Simulation summary

Compound & Symmetry & Case & Theory & Remark & Result \\
\hline
Sc3PdCu8 intermetallic & P3m1, trigonal & neutral Pd antisite on the Cu site (PdCu) (site 1 of 4), 36-atom host supercell & r²SCAN+SOC & - & electronic density of states near the Fermi level (within about 0.4 eV) 0.572 states/eV per atom \\
ZrNi4Cu intermetallic & F-43m, cubic & substitutional Pt impurity at the Ni site (PtNi), substitution level 1/16 & r2SCAN & - & electronic density of states near the Fermi level (within about 0.4 eV) 0.645 states/eV per atom \\
Co2Al5 intermetallic & P6_3/mmc, hexagonal & - & PBEsol & - & electronic density of states near the Fermi level (within about 0.4 eV) 0.284 states/eV per atom \\
Sn4Si4C3Ge5 & P1, triclinic & substitutional As impurity at the Ge site (AsGe) (site 1 of 5), substitution level 1/10 & HSE06 & - & electronic density of states near the Fermi level (within about 0.4 eV) 0.103 states/eV per atom \\
NbO-type WN & - & - & HSE06 & - & electronic density of states near the Fermi level (within about 0.4 eV) 0.215 states/eV per atom \\
SrNi4Sn2 intermetallic & I4/mcm, tetragonal & - & r2SCAN & - & electronic density of states near the Fermi level (within about 0.4 eV) 0.748 states/eV per atom \\
iron aluminum germanide FeAlGe & P4/nmm, tetragonal & substitutional Hg impurity at the Al site (HgAl), substitution level 1/8 & PBEsol & - & electronic density of states near the Fermi level (within about 0.4 eV) 0.653 states/eV per atom; spin polarization P close to the Fermi level -15.50 %; total spin magnetic moment of the cell 1.931 Bohr magnetons; max. atomic spin moment ms 0.529 Bohr magnetons \\
Rh2SrB2N & I4/mmm, tetragonal & - & v2-sregTM & - & electronic density of states near the Fermi level (within about 0.4 eV) 0.281 states/eV per atom \\
Zr5C3Sn2 & C2/m, monoclinic & substitutional N impurity at the C site (NC) (site 2 of 2), substitution level 1/9 & r2SCAN & - & electronic density of states near the Fermi level (within about 0.4 eV) 0.324 states/eV per atom \\
La4AsTe3 & R-3m, rhombohedral & - & r²SCAN+SOC & - & electronic density of states near the Fermi level (within about 0.4 eV) 0.551 states/eV per atom \\
TiCo4Pt intermetallic & F-43m, cubic & neutral Pt-site vacancy (VPt), 24-atom host supercell & PBEsol & doubtful & electronic density of states near the Fermi level (within about 0.4 eV) 1.279 states/eV per atom; spin polarization P close to the Fermi level -58.72 %; total spin magnetic moment of the cell 21.53 Bohr magnetons; max. atomic spin moment ms 1.502 Bohr magnetons \\
PtNiCu6 intermetallic & C2/m, monoclinic & - & HSE06 & - & electronic density of states near the Fermi level (within about 0.4 eV) 0.263 states/eV per atom \\
Pt3Ag intermetallic & C2/m, monoclinic & - & SG4 & - & electronic density of states near the Fermi level (within about 0.4 eV) 1.116 states/eV per atom \\
yttrium iridium phosphide Y2Ir5P2 & P4/mmm, tetragonal & neutral P interstitial (P_i), 36-atom host supercell & PBEsol & - & electronic density of states near the Fermi level (within about 0.4 eV) 0.298 states/eV per atom \\
V2AlC MAX phase & P63/mmc & Se substituting for C, 1 in 8 & vdW-DF3-opt2 & - & electronic density of states near the Fermi level (within about 0.4 eV) 0.646 states/eV per atom \\
scandium bismuth sulfide Sc5Bi3S & P6_3/mcm, hexagonal & - & r2SCAN & - & electronic density of states near the Fermi level (within about 0.4 eV) 0.749 states/eV per atom \\
YPt4Ga2Al & R-3m & - & r2SCAN & - & electronic density of states near the Fermi level (within about 0.4 eV) 0.256 states/eV per atom \\
potassium zinc fluoride K3ZnF6 & P-1, triclinic & - & MS1 & - & electronic density of states near the Fermi level (within about 0.4 eV) 0.590 states/eV per atom \\
barium palladium tin antimonide Ba2Pd4SnSb3 & P-4m2, tetragonal & neutral Ba-site vacancy (VBa), 30-atom host supercell & rev-vdW-DF2 & - & electronic density of states near the Fermi level (within about 0.4 eV) 0.542 states/eV per atom \\
Mg6InGa5 intermetallic & C2/m, monoclinic & neutral Ga interstitial (Ga_i), 24-atom host supercell & LDA & - & electronic density of states near the Fermi level (within about 0.4 eV) 0.348 states/eV per atom \\
magnesium yttrium copper silicide Mg3Y3CuSi2 & P-62m, hexagonal & neutral Cu antisite on the Y site (CuY), 27-atom host supercell & r²SCAN+SOC & - & electronic density of states near the Fermi level (within about 0.4 eV) 0.315 states/eV per atom \\
VPd3 intermetallic & Pm-3m, cubic & substitutional Fe impurity at the vanadium site (Fe_V), substitution level 1/8 & mBEEF & - & electronic density of states near the Fermi level (within about 0.4 eV) 0.953 states/eV per atom; spin polarization P close to the Fermi level 49.78 %; max. atomic spin moment ms 3.571 Bohr magnetons \\
Hf2AuN & P63/mmc & Sb substituting for Au, 1 in 8 & r2SCAN & - & electronic density of states near the Fermi level (within about 0.4 eV) 0.387 states/eV per atom \\
WPd6Ga intermetallic & P4/mmm, tetragonal & - & PBEsol & - & electronic density of states near the Fermi level (within about 0.4 eV) 0.632 states/eV per atom \\
lanthanum copper oxide LaCu3O4 & Pm-3n, cubic & substitutional Zn impurity at the Cu site (ZnCu), substitution level 1/12 & r2SCAN & - & electronic density of states near the Fermi level (within about 0.4 eV) 0.379 states/eV per atom \\
Rh5Sn3 intermetallic & Cmmm, orthorhombic & - & r²SCAN+SOC & - & electronic density of states near the Fermi level (within about 0.4 eV) 0.507 states/eV per atom \\
Sc3In2Al intermetallic & P4/mmm, tetragonal & neutral Sc antisite on the In site (ScIn), 24-atom host supercell & r2SCAN & - & electronic density of states near the Fermi level (within about 0.4 eV) 0.800 states/eV per atom \\
La2Pd3IrSn4 intermetallic & P-4m2, tetragonal & - & N12 & - & electronic density of states near the Fermi level (within about 0.4 eV) 0.631 states/eV per atom \\
CuY6Se3S2 & C2/m, monoclinic & substitutional C impurity at the S site (CS), substitution level 1/8 & PBEsol & - & electronic density of states near the Fermi level (within about 0.4 eV) 0.424 states/eV per atom \\
yttrium iridium platinum silicide Y2Ir3PtSi4 & P-4m2, tetragonal & - & HSE06 & - & electronic density of states near the Fermi level (within about 0.4 eV) 0.327 states/eV per atom \\
HfZrTaSe6 & P3m1 & Te substituting for Se (site 2 of 6), 1 in 24 & OFR2 & - & electronic density of states near the Fermi level (within about 0.4 eV) 0.293 states/eV per atom \\
SrMg5 intermetallic & P4/mmm, tetragonal & - & BLYP & - & electronic density of states near the Fermi level (within about 0.4 eV) 0.495 states/eV per atom \\